Simulation summary

Task: estimate the DFT-PBEsol result for BaNa2S2 in P-3m1.
Answer: cell volume per atom 26.5 Å^3/atom

Q: What does PBE0@PBE give for Li2TaNbO6(11-20) surface in R-3, no. 148 (10.3-Å-thick slab)?
A: The EA is 2.82 eV.

Q: What does DFT-PBEsol give for a neutral Au monovacancy in AuMn in Pm-3m, no. 221 (32-atom host supercell)?
A: The mean outward relaxation of the nearest neighbours around the defect is -0.077 angstrom and the max. displacement of host atoms is 0.077 angstrom.

Q: What does DFT (r2SCAN) give for Ni2GeSi(001) surface in P21/m, no. 11 (11.3-Å-thick slab)?
A: The work function φ is 4.58 eV.